compound, space group, case, theory, result
D019 ZrNi3, P63/mmc, "Pt substituting for Ni, 1 in 18", r2SCAN, length of lattice vector a 5.297 angstrom; unit-cell parameter c 4.300 angstrom; average nearest-neighbor distance at the 12-coordinate dopant site 2.672 angstrom; change in average atomic volume 1.783 %
Pt₃Se₄Te₂, P3m1, -, PBE+D3(BJ), length of lattice vector a 3.876 angstrom; unit-cell parameter c 14.62 angstrom; calculated density 10.09 g/cc; ⟨d_NN⟩ 2.583 angstrom; average spacing between neighboring layers 14.62 angstrom
SnSe₂ (tin diselenide), I4₁/amd, -, PBE, length of lattice vector a 7.831 angstrom; unit-cell parameter c 11.04 angstrom
MnFe₂Co, P4mm, -, PBE, length of lattice vector a 2.835 angstrom; unit-cell parameter c 5.698 angstrom; calculated density 8.180 g/cc; ⟨d_NN⟩ 2.448 angstrom; smallest interatomic separation 2.440 angstrom
Mo₃B₂, P4/mbm, "boron-site carbon, 1-in-12 replacement", r2SCAN, length of lattice vector a 5.996 angstrom; unit-cell parameter c 3.148 angstrom; average distance from the dopant site to its nearest neighbor 1.885 angstrom; change in average atomic volume -0.422 %
ordered AlAs₀.₅Sb₀.₅, R3m, "aluminum-site zinc (next to 3 As and 1 Sb), 1-in-14 replacement", LDA, length of lattice vector a 4.117 angstrom; unit-cell parameter c 20.54 angstrom; average nearest-neighbor distance at the 4-coordinate dopant site 2.498 angstrom; change in average atomic volume -0.713 %
ordered MoS₀.₅Se₁.₂₅Te₀.₂₅, P3m1, "sulfur-site phosphorus (site 1 of 2), 1-in-6 replacement", r2SCAN+D3(BJ), length of lattice vector a 3.302 angstrom; unit-cell parameter c 25.75 angstrom; average nearest-neighbor distance at the 3-coordinate dopant site 2.418 angstrom; change in average atomic volume -0.466 %
InI (indium(I) iodide), C2/c, -, r2SCAN, length of lattice vector a 4.875 angstrom; unit cell dimension b 12.90 angstrom; unit-cell parameter c 4.820 angstrom